Relaxed structures from a DFT study of these cases:
- a Si vacancy with added H near the interface of HfO2 on Si(001)
- a Si vacancy near the interface of HfO2 on Si(001)

They can include metastable forms and reference structures, such as a clean host or a free molecule. Learned potentials proposed many of the starting structures, and made any amorphous part.

A periodic cell (H5Hf39O90Si103, net moment 1 μB), relaxed in r2SCAN:
237
Lattice="10.8885 0 0 0 10.8885 0 -0.3885 -0.5417 31.6355" pbc="T T T"
O 1.38 9.369 0.147
O 1.243 4.167 0.262
Si 7.675 8.388 0.372
Si 0.194 10.481 0.397
Si 5.403 10.725 0.436
Si 2.443 3.075 0.533
Si 0.019 5.193 0.646
Si 7.494 3.184 0.716
Si 5.868 4.972 0.714
Si 2.436 8.23 0.67
Si 1.273 1.317 1.666
Si 9.369 9.474 1.69
Si 6.594 1.347 1.839
Si 9.35 4.024 1.916
Si 4.022 4.102 1.921
Si 6.738 6.796 1.881
Si 3.973 9.503 1.87
Si 1.186 6.756 1.953
Si 8.067 -0.012 3.104
Si 10.774 2.607 3.137
Si 2.597 0.021 3.162
Si 5.33 8.129 3.216
Si 10.679 8.156 3.195
Si 5.281 2.668 3.281
Si 2.637 5.452 3.257
Si 8.102 5.477 3.276
Si 9.411 1.308 4.537
Si 1.246 4.021 4.515
Si 1.208 9.529 4.513
Si 6.715 9.521 4.513
Si 3.932 1.318 4.606
Si 6.693 4.078 4.574
Si 3.964 6.813 4.614
Si 9.432 6.802 4.64
Si 5.341 -0.036 5.905
Si 10.758 -0.027 5.919
Si 2.593 2.702 5.928
Si 8.075 2.699 5.907
Si 5.33 5.435 5.945
Si 10.812 5.402 5.912
Si 2.575 8.179 5.916
Si 8.039 8.172 5.923
Si 1.247 1.336 7.27
Si 6.69 1.342 7.267
Si 3.967 4.061 7.29
Si 9.455 4.051 7.277
Si 1.253 6.775 7.289
Si 6.688 6.821 7.29
Si 3.965 9.515 7.274
Si 9.399 9.505 7.291
Si 2.614 -0.007 8.632
Si 8.035 -0.021 8.64
Si 5.33 2.695 8.644
Si 8.074 5.436 8.59
Si 10.762 8.139 8.636
Si -0.047 2.708 8.651
Si 2.622 5.422 8.657
Si 5.311 8.169 8.657
Si 9.455 1.331 9.936
Si 6.721 4.089 9.947
Si 3.948 1.35 10.028
Si 3.968 6.786 10.014
Si 9.409 6.767 9.993
Si 1.26 9.502 9.974
Si 6.637 9.557 10.038
Si 1.33 4.04 10.07
Si 8.146 2.742 11.235
Si -0.089 -0.013 11.318
Si -0.069 5.424 11.341
Si 5.349 5.413 11.336
Si 7.984 8.116 11.311
Si 5.283 0.055 11.447
Si 2.602 8.155 11.358
Si 2.716 2.7 11.519
Si 6.737 1.546 12.628
Si 9.398 9.463 12.565
Si 9.454 4.076 12.67
Si 1.295 6.748 12.719
Si 6.646 6.764 12.723
Si 1.214 1.333 12.777
Si 3.896 9.504 12.786
Si 4.2 4.07 12.899
Si 8.026 0.022 13.778
Si 10.603 8.006 13.942
Si 7.872 5.196 13.995
Si -0.135 2.733 14.131
Si 2.697 5.398 14.114
Si 5.215 8.067 14.112
Si 2.402 -0.144 14.168
Si 6.196 3.311 14.232
H 4.614 1.721 14.625
Si 6.65 9.599 15.112
Si 9.143 1.409 15.278
Si 9.298 6.618 15.377
Si 0.936 9.376 15.393
Si 1.299 4.094 15.494
Si 3.857 6.78 15.647
Si 3.712 1.097 15.659
Si 7.171 2.382 16.259
Si 8.03 8.309 16.411
Si 10.188 -0.248 16.542
Si 5.428 -0.093 16.719
Si 0.244 5.836 16.686
Si 1.859 7.632 16.655
Si 2.865 2.954 16.892
O 6.407 1.194 17.136
H 7.472 3.484 17.215
Si 5.085 5.259 17.15
O 9.085 9.478 17.175
O 6.903 7.644 17.335
O 4.04 3.98 17.523
O 10.529 0.406 18.014
O 5 9.848 17.998
H 2.057 8.044 18.065
O -0.084 5.374 18.201
O 2.302 2.356 18.307
O 5.627 5.784 18.606
Hf 5.922 8.001 19.055
Hf 9.17 10.223 19.302
O 7.673 8.966 19.413
Hf 0.942 1.396 19.456
O 1.625 10.3 19.538
O 3.846 7.894 19.589
Hf 3.624 9.994 19.72
O 10.514 2.832 19.773
O 8.52 6.15 19.847
O 8.017 0.896 19.853
O 4.28 1.058 19.923
Hf 10.056 4.857 19.96
O 5.917 3.016 20.053
Hf 3.889 3.163 20.215
O 10.073 8.742 20.294
O 2.438 4.563 20.482
Hf 6.777 4.962 20.469
O 8.449 3.772 20.642
O 5.44 9.726 20.636
O 10.427 0.375 20.776
Hf 6.194 0.901 20.773
O 6.471 7.14 20.784
O 2.03 1.968 21.065
O 4.767 5.061 21.085
Hf 3.288 6.617 21.144
Hf 8.344 7.855 21.181
Hf 9.16 2.008 21.37
O 0.296 5.277 21.534
Hf 0.804 9.579 21.476
O 1.471 7.647 21.579
O 2.897 10.072 21.639
O 7.593 9.894 21.881
O 7.266 1.939 22.18
O 3.99 2.878 22.246
Hf 1.61 3.811 22.282
O 4.361 7.677 22.342
O 9.094 6.345 22.419
O 6.862 4.932 22.51
O 5.197 0.472 22.648
O -0.277 2.824 22.552
Hf 3.151 0.868 22.752
O 10.137 8.734 22.84
Hf 5.663 9.107 22.751
O 2.982 5.436 22.936
Hf 0.116 6.765 22.997
Hf 4.968 4.531 23.232
O 1.024 -0.246 23.267
O 7.382 7.97 23.261
O 9.174 0.775 23.398
O 1.986 2.262 23.679
Hf 8.582 9.759 23.72
Hf 7.797 6.012 24.024
Hf 0.159 1.482 24.091
Hf 6.754 1.493 24.096
O 0.819 5.044 24.057
O 1.596 7.737 24.345
O 5.938 3.245 24.408
O 6.642 10.362 24.429
O 3.263 -0.24 24.501
O 5.688 6.002 24.515
O 9.898 6.664 24.841
O 4.934 8.599 24.758
Hf 2.579 6.002 24.948
O 3.628 4.25 25.091
O 8.514 4.422 25.213
Hf 1.625 9.583 25.27
O 0.215 2.865 25.541
O 5.108 1.338 25.603
O 8.838 9.622 25.707
O 0.691 0.405 25.797
O 7.971 1.524 25.764
Hf 10.482 4.809 25.769
O 7.618 7.043 25.853
Hf 4.757 10.28 25.899
Hf 5.642 7.265 26.102
Hf 4.366 3.006 26.404
O 1.377 5.662 26.544
O 3.627 6.836 26.49
Hf 9.377 7.777 26.575
O 0.322 8.71 26.736
O 3.03 9.49 26.791
Hf 7.775 3.298 26.854
O 5.92 4.207 26.888
O 6.207 9.211 27.049
Hf 7.987 -0.119 27.31
O 2.486 2.704 27.34
Hf 0.46 1.834 27.363
O 9.752 3.389 27.362
O 9.866 5.999 27.514
O 4.47 0.333 27.947
O 9.798 0.503 27.87
O 7.077 1.716 28.018
Hf 2.298 6.668 28.116
O 6.088 6.75 28.119
O 8.868 8.906 28.219
O 1.415 0.226 28.55
O 4.714 2.966 28.749
O 7.805 4.339 28.744
O 3.65 5.301 28.688
Hf -0.09 9.728 28.687
Hf 3.105 9.931 28.806
Hf 5.833 4.903 28.876
Hf 10.066 4.632 29.025
O 1.627 8.463 28.996
O 0.511 2.978 29.098
O 6.923 -0.423 29.184
Hf 2.486 3.625 29.156
O 1.173 5.371 29.18
Hf 6.371 8.495 29.183
Hf 5.611 1.18 29.28
O 4.388 8.483 29.274
O 7.511 7.366 30.478
O 10.215 10.233 30.522
O 4.458 0.001 30.676
O 2.798 2.423 30.726
O 5.368 4.867 30.796
H 7.313 2.303 30.873
O 9.782 5.119 30.925
H 2.693 7.009 31.147
O 6.129 9.034 31.578

A periodic cell (H5Hf39O90Si103, charge -2, net moment 1 μB), relaxed in r2SCAN:
237
Lattice="10.8885 0 0 0 10.8885 0 -0.3885 -0.5417 31.6355" pbc="T T T"
O 1.335 9.334 0.149
O 1.193 4.134 0.266
Si 7.643 8.374 0.376
Si 0.166 10.465 0.391
Si 5.372 10.712 0.428
Si 2.407 3.058 0.533
Si 10.87 5.176 0.646
Si 7.453 3.167 0.73
Si 5.835 4.962 0.714
Si 2.401 8.208 0.68
Si 1.239 1.299 1.672
Si 9.332 9.464 1.687
Si 6.548 1.327 1.844
Si 9.309 4.012 1.924
Si 3.98 4.091 1.915
Si 6.701 6.783 1.888
Si 3.937 9.492 1.87
Si 1.147 6.733 1.959
Si 8.022 -0.034 3.11
Si 10.731 2.588 3.144
Si 2.556 0.001 3.172
Si 5.287 8.112 3.224
Si 10.634 8.136 3.195
Si 5.222 2.646 3.276
Si 2.592 5.426 3.265
Si 8.055 5.458 3.292
Si 9.36 1.287 4.542
Si 1.199 4 4.529
Si 1.161 9.506 4.516
Si 6.671 9.502 4.527
Si 3.881 1.303 4.623
Si 6.63 4.048 4.569
Si 3.917 6.788 4.619
Si 9.389 6.79 4.652
Si 5.295 -0.055 5.919
Si 10.704 -0.056 5.924
Si 8.005 2.672 5.904
Si 10.764 5.383 5.929
Si 2.521 8.149 5.917
Si 7.992 8.153 5.946
Si 2.531 2.678 5.955
Si 5.272 5.398 5.952
Si 1.165 1.311 7.288
Si 6.645 1.314 7.296
Si 3.906 4.038 7.32
Si 9.37 4.033 7.263
Si 1.208 6.756 7.313
Si 6.637 6.778 7.288
Si 3.909 9.484 7.269
Si 9.356 9.488 7.322
Si 2.548 -0.046 8.622
Si 10.709 2.679 8.644
Si 8.02 5.41 8.612
Si 5.253 8.117 8.636
Si 7.996 -0.043 8.687
Si 5.279 2.669 8.67
Si 2.559 5.402 8.699
Si 10.716 8.113 8.673
Si 3.882 1.291 10.009
Si 9.366 1.34 10.031
Si 1.18 4.009 10.034
Si 6.677 4.066 9.979
Si 9.359 6.735 10.032
Si 3.945 6.761 10.047
Si 1.214 9.483 10.01
Si 6.588 9.476 10.016
Si -0.126 -0.017 11.367
Si 5.259 -0.021 11.39
Si 2.565 2.669 11.403
Si 7.978 2.692 11.371
Si 5.29 5.349 11.382
Si 10.727 5.375 11.408
Si 2.579 8.137 11.387
Si 7.935 8.077 11.353
Si 9.305 9.508 12.593
Si 6.387 1.581 12.682
Si 4.086 3.854 12.733
Si 1.277 6.712 12.727
Si 1.223 1.314 12.822
Si 9.357 4.022 12.791
Si 6.612 6.707 12.793
Si 3.896 9.504 12.797
Si 7.873 0.126 13.753
Si 10.664 8.105 13.914
Si 2.746 5.301 14.061
Si 5.227 8.079 14.137
Si 2.562 -0.038 14.246
Si -0.118 2.715 14.189
Si 7.993 5.357 14.192
H 5.554 3.516 14.869
Si 6.658 9.629 15.146
Si 9.202 1.301 15.273
Si 9.46 6.755 15.378
Si 1.089 9.388 15.353
Si 1.371 4.068 15.521
Si 3.93 6.699 15.622
Si 6.644 4.112 15.705
Si 3.35 0.772 16.33
Si 8.113 8.355 16.402
Si 10.334 10.597 16.518
Si 1.978 7.619 16.606
Si 0.347 5.855 16.672
Si 5.492 -0.045 16.787
Si 7.647 2.269 16.77
Si 2.956 2.976 16.977
Si 5.2 5.263 17.153
O 9.184 9.486 17.191
O 6.562 1.126 17.311
O 7.03 7.63 17.338
O 4.131 4.039 17.617
O 10.592 0.435 17.989
H 8.374 2.776 17.963
H 2.172 8.058 18.01
O 5.203 9.792 18.056
O -0.031 5.42 18.192
O 2.365 2.673 18.511
O 5.744 5.824 18.605
Hf 6.008 8.017 19.024
Hf 9.242 10.242 19.282
Hf 1.026 1.41 19.385
O 7.748 8.978 19.426
O 3.91 7.921 19.59
Hf 3.679 10.033 19.621
O 1.654 10.306 19.561
O 10.57 2.829 19.765
O 8.067 0.892 19.868
O 4.298 1.104 19.903
Hf 10.112 4.862 19.929
O 8.581 6.172 19.862
O 5.946 3.051 20.034
Hf 3.891 3.229 20.124
O 10.136 8.762 20.29
Hf 6.824 4.998 20.448
O 2.47 4.641 20.516
O 8.492 3.786 20.608
O 5.469 9.791 20.642
Hf 6.219 0.966 20.737
O 10.487 0.398 20.759
O 6.527 7.185 20.806
O 2.049 1.987 21.066
O 4.811 5.107 21.057
Hf 3.332 6.655 21.125
Hf 8.402 7.879 21.18
Hf 9.218 2.024 21.334
O 0.311 5.281 21.535
Hf 0.867 9.606 21.45
O 1.508 7.661 21.584
O 2.953 10.109 21.601
O 7.635 9.889 21.895
O 7.321 1.969 22.156
O 3.999 2.929 22.207
Hf 1.659 3.824 22.271
O 4.401 7.699 22.346
O 9.124 6.356 22.435
O 6.894 4.951 22.498
O 5.248 0.542 22.634
O -0.237 2.835 22.552
Hf 3.202 0.91 22.692
Hf 5.702 9.129 22.706
O 10.156 8.737 22.84
O 3.027 5.464 22.943
Hf 0.148 6.776 22.985
Hf 4.996 4.543 23.194
O 1.051 -0.253 23.268
O 7.409 7.98 23.287
O 9.202 0.786 23.41
O 2.032 2.266 23.678
Hf 8.613 9.766 23.716
Hf 7.818 6.026 24.013
Hf 0.201 1.491 24.069
Hf 6.788 1.508 24.055
O 0.854 5.055 24.057
O 1.626 7.743 24.348
O 5.972 3.255 24.375
O 6.649 10.38 24.422
O 3.303 -0.232 24.465
O 5.707 6 24.514
O 9.93 6.669 24.846
O 4.962 8.599 24.751
Hf 2.611 6.008 24.939
O 3.648 4.248 25.089
O 8.538 4.428 25.212
Hf 1.661 9.605 25.229
O 0.235 2.87 25.532
O 5.127 1.358 25.591
O 8.838 9.621 25.713
O 0.724 0.416 25.791
O 7.977 1.521 25.768
Hf 10.507 4.816 25.758
O 7.641 7.033 25.866
Hf 4.792 10.292 25.859
Hf 5.663 7.27 26.086
Hf 4.37 3.003 26.396
O 1.403 5.66 26.545
O 3.651 6.839 26.494
Hf 9.401 7.781 26.566
O 0.338 8.731 26.721
Hf 7.79 3.292 26.835
O 3.057 9.503 26.763
O 5.931 4.189 26.891
O 6.228 9.215 27.049
Hf 7.998 -0.123 27.307
Hf 0.47 1.834 27.346
O 2.497 2.699 27.339
O 9.765 3.386 27.355
O 9.893 6.002 27.515
O 4.496 0.338 27.933
O 9.816 0.502 27.86
O 7.1 1.715 28.031
Hf 2.318 6.663 28.11
O 6.098 6.742 28.115
O 8.892 8.903 28.221
O 1.433 0.227 28.544
O 7.821 4.339 28.737
O 3.665 5.292 28.684
Hf -0.072 9.726 28.671
O 4.724 2.96 28.767
Hf 3.122 9.934 28.767
Hf 5.85 4.896 28.872
Hf 10.078 4.628 29.015
O 1.643 8.462 28.981
O 0.521 2.977 29.089
O 6.936 -0.433 29.192
Hf 2.497 3.619 29.153
O 1.191 5.366 29.186
Hf 6.37 8.489 29.172
Hf 5.629 1.174 29.277
O 4.39 8.474 29.258
O 7.492 7.356 30.482
O 10.217 10.232 30.51
O 4.449 -0.008 30.661
O 2.772 2.419 30.73
O 5.371 4.862 30.794
H 7.275 2.288 30.885
O 9.767 5.108 30.915
H 2.663 6.989 31.158
O 6.098 9.018 31.578

A periodic cell (H5Hf39O90Si103, charge -1), relaxed in r2SCAN:
237
Lattice="10.8885 0 0 0 10.8885 0 -0.3885 -0.5417 31.6355" pbc="T T T"
O 1.329 9.336 0.151
O 1.188 4.135 0.272
Si 7.64 8.38 0.374
Si 0.161 10.468 0.388
Si 5.369 10.717 0.425
Si 2.404 3.061 0.529
Si 10.866 5.179 0.644
Si 7.45 3.172 0.727
Si 5.832 4.965 0.711
Si 2.397 8.21 0.675
Si 1.235 1.301 1.667
Si 9.328 9.468 1.686
Si 6.542 1.333 1.842
Si 9.305 4.017 1.921
Si 3.979 4.09 1.912
Si 6.698 6.786 1.884
Si 3.932 9.495 1.865
Si 1.145 6.736 1.956
Si 8.015 -0.028 3.101
Si 10.727 2.59 3.136
Si 2.551 0.003 3.165
Si 5.282 8.115 3.215
Si 10.63 8.139 3.189
Si 5.219 2.65 3.278
Si 2.59 5.427 3.256
Si 8.05 5.462 3.288
Si 9.353 1.292 4.531
Si 1.196 4.002 4.517
Si 1.156 9.509 4.508
Si 6.665 9.508 4.515
Si 3.873 1.303 4.619
Si 6.629 4.054 4.568
Si 3.913 6.789 4.607
Si 9.385 6.794 4.646
Si 5.287 -0.057 5.912
Si 10.693 -0.053 5.91
Si 2.521 2.679 5.948
Si 8.007 2.678 5.9
Si 5.269 5.407 5.945
Si 10.765 5.386 5.915
Si 2.516 8.147 5.904
Si 7.988 8.163 5.932
Si 1.147 1.312 7.277
Si 6.64 1.317 7.279
Si 3.9 4.042 7.303
Si 9.38 4.041 7.255
Si 1.203 6.76 7.302
Si 6.635 6.794 7.276
Si 3.9 9.475 7.259
Si 9.351 9.492 7.312
Si 2.519 -0.064 8.595
Si 5.273 2.673 8.648
Si 8.035 5.438 8.585
Si 5.249 8.121 8.639
Si 7.988 -0.037 8.673
Si 10.705 2.682 8.651
Si 2.556 5.402 8.684
Si 10.711 8.116 8.662
Si 6.687 4.091 9.924
Si 3.856 1.278 9.953
Si 9.349 1.338 10.029
Si 1.186 4.021 10.034
Si 3.931 6.757 10.04
Si 9.361 6.751 10.032
Si 1.196 9.48 10.01
Si 6.591 9.486 10.012
Si 7.975 2.747 11.344
Si 5.203 -0.027 11.357
Si 10.742 -0.013 11.369
Si 2.562 2.629 11.379
Si 5.327 5.358 11.354
Si 10.727 5.379 11.407
Si 2.569 8.13 11.382
Si 7.932 8.092 11.359
Si 6.302 1.654 12.578
Si 4.185 3.761 12.65
Si 9.263 9.551 12.607
Si 1.302 6.68 12.723
Si 1.21 1.308 12.819
Si 9.356 4.037 12.798
Si 6.617 6.715 12.796
Si 3.876 9.499 12.793
Si 7.786 0.209 13.798
Si 10.662 8.11 13.925
Si 2.822 5.215 14.083
Si 5.22 8.083 14.127
Si 2.551 -0.04 14.236
Si -0.124 2.717 14.185
Si 7.994 5.368 14.2
H 5.588 3.48 14.9
Si 6.633 9.636 15.157
Si 9.192 1.326 15.292
Si 9.457 6.763 15.387
Si 1.09 9.394 15.361
Si 1.37 4.052 15.524
Si 3.944 6.691 15.611
Si 6.658 4.123 15.724
Si 3.373 0.803 16.276
Si 8.107 8.366 16.405
Si 10.328 10.599 16.524
Si 1.984 7.609 16.589
Si 0.347 5.852 16.669
Si 5.482 -0.04 16.803
Si 7.649 2.281 16.81
Si 2.952 2.974 16.984
Si 5.197 5.27 17.159
O 9.177 9.493 17.184
O 6.56 1.13 17.312
O 7.004 7.649 17.32
O 4.121 4.05 17.591
O 10.589 0.44 17.986
H 8.36 2.786 18.009
H 2.216 8.025 17.993
O 5.182 9.802 18.063
O -0.023 5.404 18.181
O 2.381 2.65 18.513
O 5.741 5.83 18.602
Hf 6.003 8.02 19.038
Hf 9.24 10.246 19.29
Hf 1.024 1.415 19.408
O 7.748 8.978 19.418
O 3.908 7.916 19.591
O 1.656 10.309 19.555
Hf 3.677 10.026 19.651
O 10.567 2.831 19.765
O 8.067 0.896 19.87
O 4.306 1.095 19.91
Hf 10.112 4.863 19.934
O 8.583 6.169 19.852
O 5.951 3.049 20.033
Hf 3.899 3.22 20.154
O 10.136 8.763 20.287
O 2.472 4.631 20.52
Hf 6.828 4.993 20.461
O 8.498 3.788 20.624
O 5.474 9.776 20.647
O 10.486 0.399 20.762
Hf 6.222 0.952 20.75
O 6.532 7.177 20.804
O 2.052 1.982 21.075
O 4.812 5.099 21.062
Hf 3.331 6.648 21.134
Hf 8.405 7.881 21.183
Hf 9.215 2.023 21.351
O 0.313 5.283 21.534
Hf 0.864 9.602 21.458
O 1.509 7.66 21.584
O 2.95 10.102 21.612
O 7.639 9.892 21.889
O 7.316 1.967 22.164
O 4.007 2.919 22.22
Hf 1.656 3.827 22.282
O 4.404 7.695 22.347
O 9.123 6.357 22.429
O 6.895 4.946 22.505
O 5.245 0.528 22.64
O -0.235 2.837 22.555
Hf 3.199 0.902 22.711
Hf 5.705 9.125 22.72
O 10.159 8.739 22.835
O 3.028 5.463 22.945
Hf 0.147 6.776 22.988
Hf 4.998 4.543 23.208
O 1.053 -0.249 23.269
O 7.414 7.982 23.283
O 9.208 0.788 23.402
O 2.032 2.268 23.684
Hf 8.616 9.77 23.718
Hf 7.822 6.027 24.017
Hf 0.201 1.492 24.076
Hf 6.784 1.508 24.067
O 0.853 5.055 24.056
O 1.623 7.745 24.348
O 5.971 3.258 24.392
O 6.659 10.379 24.423
O 3.299 -0.234 24.475
O 5.711 6.005 24.514
O 9.928 6.671 24.843
O 4.964 8.603 24.753
Hf 2.61 6.011 24.943
O 3.65 4.253 25.09
O 8.538 4.43 25.212
Hf 1.657 9.601 25.24
O 0.236 2.872 25.536
O 5.126 1.354 25.59
O 8.848 9.625 25.712
O 0.721 0.415 25.794
O 7.982 1.524 25.766
Hf 10.507 4.816 25.761
O 7.642 7.039 25.864
Hf 4.788 10.291 25.869
Hf 5.664 7.271 26.089
Hf 4.373 3.005 26.395
O 1.402 5.663 26.545
O 3.651 6.843 26.494
Hf 9.401 7.782 26.568
O 0.341 8.726 26.729
Hf 7.789 3.297 26.837
O 3.055 9.502 26.771
O 5.93 4.196 26.892
O 6.23 9.217 27.049
Hf 8 -0.12 27.306
O 2.499 2.703 27.338
Hf 0.471 1.837 27.351
O 9.765 3.389 27.356
O 9.892 6.002 27.513
O 4.493 0.34 27.933
O 9.815 0.504 27.863
O 7.096 1.717 28.024
Hf 2.316 6.669 28.111
O 6.099 6.745 28.114
O 8.89 8.905 28.22
O 1.432 0.229 28.548
O 7.819 4.34 28.739
O 3.664 5.299 28.684
Hf -0.072 9.728 28.673
O 4.723 2.964 28.766
Hf 3.121 9.937 28.776
Hf 5.849 4.9 28.872
Hf 10.078 4.631 29.014
O 1.644 8.466 28.99
O 0.523 2.981 29.09
Hf 2.499 3.625 29.149
O 6.936 -0.428 29.192
O 1.19 5.371 29.187
Hf 6.373 8.494 29.168
Hf 5.628 1.178 29.273
O 4.395 8.481 29.262
O 7.491 7.36 30.484
O 10.21 10.236 30.511
O 4.444 -0.002 30.662
O 2.772 2.425 30.73
O 5.362 4.864 30.794
H 7.278 2.29 30.886
O 9.763 5.112 30.916
H 2.66 6.989 31.156
O 6.098 9.025 31.586

A periodic cell (H5Hf39O90Si103, charge -3), relaxed in r2SCAN:
237
Lattice="10.8885 0 0 0 10.8885 0 -0.3885 -0.5417 31.6355" pbc="T T T"
O 1.336 9.347 0.142
O 1.184 4.145 0.252
Si 7.634 8.382 0.372
Si 0.163 10.476 0.388
Si 5.361 10.714 0.424
Si 2.401 3.074 0.532
Si 10.864 5.187 0.644
Si 7.442 3.179 0.726
Si 5.828 4.975 0.712
Si 2.396 8.22 0.685
Si 1.235 1.311 1.672
Si 9.326 9.475 1.682
Si 6.54 1.333 1.834
Si 9.303 4.024 1.922
Si 3.971 4.11 1.912
Si 6.696 6.793 1.889
Si 3.931 9.502 1.877
Si 1.14 6.745 1.961
Si 8.021 -0.019 3.108
Si 10.728 2.603 3.145
Si 2.553 0.016 3.176
Si 5.285 8.124 3.228
Si 10.627 8.15 3.194
Si 5.215 2.66 3.261
Si 2.588 5.445 3.27
Si 8.051 5.471 3.294
Si 9.36 1.302 4.548
Si 1.197 4.015 4.537
Si 1.157 9.519 4.523
Si 6.671 9.517 4.529
Si 3.884 1.322 4.621
Si 6.62 4.058 4.566
Si 3.915 6.804 4.631
Si 9.388 6.804 4.657
Si 5.298 -0.031 5.921
Si 10.707 -0.037 5.935
Si 8.002 2.69 5.907
Si 10.764 5.401 5.939
Si 2.524 8.17 5.933
Si 2.542 2.697 5.961
Si 5.27 5.408 5.96
Si 7.994 8.167 5.953
Si 1.18 1.33 7.295
Si 6.652 1.328 7.307
Si 9.366 4.044 7.264
Si 3.909 4.053 7.341
Si 1.218 6.766 7.328
Si 6.64 6.787 7.293
Si 3.919 9.517 7.276
Si 9.361 9.499 7.328
Si 2.571 -0.01 8.645
Si 10.728 2.708 8.638
Si 8.015 5.417 8.627
Si 5.253 8.128 8.634
Si 8.004 -0.031 8.699
Si 5.289 2.681 8.687
Si 2.562 5.418 8.729
Si 10.723 8.126 8.681
Si 9.405 1.352 10.017
Si 6.657 4.089 10.012
Si 9.362 6.744 10.039
Si 1.234 9.5 10.01
Si 6.6 9.467 10.024
Si 3.884 1.345 10.055
Si 1.182 4.019 10.069
Si 3.965 6.779 10.066
Si 8.061 2.748 11.341
Si 5.227 -0.064 11.383
Si -0.086 0.005 11.369
Si 5.262 5.359 11.43
Si 10.722 5.397 11.434
Si 2.58 8.148 11.399
Si 7.942 8.062 11.377
Si 2.609 2.756 11.467
Si 6.684 1.33 12.558
Si 9.406 9.447 12.572
Si 1.263 1.337 12.821
Si 9.355 4.062 12.843
Si 1.284 6.727 12.754
Si 6.634 6.679 12.825
Si 3.884 9.497 12.841
Si 4.114 3.907 12.875
H 5.969 2.101 13.608
Si 8.048 -0.019 13.802
Si 10.712 8.103 13.959
Si 2.721 5.355 14.073
Si 5.23 8.052 14.149
Si -0.095 2.722 14.185
Si 2.609 0.028 14.286
Si 7.908 5.278 14.292
Si 6.671 9.592 15.152
Si 9.215 1.346 15.294
Si 9.459 6.723 15.372
Si 1.12 9.431 15.389
Si 6.32 3.898 15.46
Si 1.376 4.08 15.536
Si 4.068 1.378 15.557
Si 3.929 6.69 15.662
Si 8.136 8.332 16.389
Si 10.324 -0.275 16.516
Si 1.981 7.632 16.629
Si 5.518 -0.004 16.748
Si 7.563 2.318 16.713
Si 0.351 5.868 16.68
Si 2.991 2.926 16.91
Si 5.208 5.16 17.112
O 9.181 9.494 17.192
O 7.039 7.642 17.342
O 6.661 1.052 17.377
O 4.07 4.005 17.728
H 8.303 2.854 17.896
O 10.589 0.439 18.002
H 2.133 8.061 18.043
O 5.064 9.842 18.009
O -0.016 5.444 18.215
O 2.384 2.408 18.387
O 5.767 5.776 18.57
Hf 5.98 8.003 18.974
Hf 9.202 10.251 19.259
Hf 0.975 1.405 19.413
O 7.696 9.006 19.417
O 1.67 10.315 19.534
O 3.901 7.906 19.585
Hf 3.68 10.01 19.662
O 10.559 2.854 19.779
O 8.067 0.912 19.892
O 4.283 1.09 19.941
Hf 10.102 4.88 19.923
O 8.572 6.189 19.851
O 5.93 3.036 20.032
Hf 3.879 3.207 20.045
O 10.102 8.776 20.271
Hf 6.8 5.002 20.398
O 2.449 4.594 20.469
O 8.472 3.8 20.602
Hf 6.213 0.974 20.74
O 5.456 9.787 20.654
O 10.469 0.397 20.77
O 6.504 7.178 20.758
O 4.789 5.106 21.023
O 2.034 1.981 21.062
Hf 3.322 6.642 21.106
Hf 8.374 7.876 21.151
Hf 9.196 2.045 21.334
Hf 0.84 9.605 21.442
O 0.316 5.284 21.529
O 1.49 7.663 21.563
O 2.924 10.101 21.623
O 7.612 9.9 21.896
O 7.306 1.987 22.165
O 3.984 2.935 22.181
Hf 1.66 3.813 22.246
O 4.388 7.692 22.329
O 9.113 6.357 22.42
O 6.869 4.962 22.473
O 5.242 0.547 22.64
O -0.243 2.837 22.553
Hf 3.204 0.924 22.672
Hf 5.686 9.13 22.708
O 10.142 8.735 22.82
O 3.012 5.458 22.918
Hf 0.138 6.774 22.971
Hf 4.981 4.536 23.162
O 1.016 -0.268 23.275
O 7.388 7.973 23.261
O 9.185 0.79 23.414
O 2.026 2.258 23.669
Hf 8.602 9.767 23.699
Hf 7.8 6.021 23.991
Hf 0.191 1.491 24.062
Hf 6.778 1.507 24.059
O 0.846 5.059 24.05
O 1.619 7.746 24.332
O 5.939 3.25 24.367
O 6.642 10.378 24.419
O 3.294 -0.225 24.456
O 5.691 5.996 24.503
O 4.949 8.599 24.744
O 9.922 6.672 24.834
Hf 2.601 6.009 24.922
O 3.629 4.25 25.074
O 8.526 4.428 25.204
Hf 1.651 9.61 25.213
O 0.228 2.874 25.523
O 5.128 1.353 25.599
Hf 10.499 4.822 25.747
O 8.827 9.625 25.7
O 0.723 0.424 25.789
O 7.969 1.526 25.768
O 7.632 7.039 25.843
Hf 4.776 10.291 25.857
Hf 5.656 7.266 26.074
Hf 4.37 3.012 26.375
O 1.396 5.669 26.534
O 3.644 6.84 26.48
Hf 9.393 7.786 26.55
O 0.327 8.735 26.704
Hf 7.788 3.296 26.838
O 3.044 9.509 26.758
O 5.928 4.192 26.882
O 6.217 9.215 27.042
Hf 7.988 -0.123 27.3
Hf 0.467 1.839 27.338
O 2.498 2.702 27.33
O 9.764 3.394 27.349
O 9.884 6.008 27.505
O 9.807 0.507 27.85
O 4.489 0.336 27.934
O 7.095 1.716 28.031
Hf 2.32 6.672 28.099
O 6.095 6.742 28.104
O 8.886 8.908 28.208
O 1.425 0.231 28.538
O 7.817 4.342 28.732
O 3.664 5.295 28.671
Hf -0.081 9.731 28.664
O 4.723 2.962 28.764
Hf 3.112 9.939 28.768
Hf 5.845 4.898 28.87
Hf 10.082 4.638 29.009
O 1.629 8.466 28.969
O 0.521 2.983 29.079
Hf 2.497 3.623 29.145
O 6.927 -0.435 29.184
O 1.192 5.373 29.173
O 4.368 8.459 29.236
Hf 6.351 8.488 29.169
Hf 5.622 1.176 29.277
O 7.483 7.363 30.475
O 10.216 10.236 30.502
O 4.432 -0.018 30.647
O 2.767 2.43 30.726
O 5.368 4.878 30.788
H 7.266 2.301 30.878
O 9.768 5.119 30.906
H 2.658 7.001 31.161
O 6.08 9.017 31.559
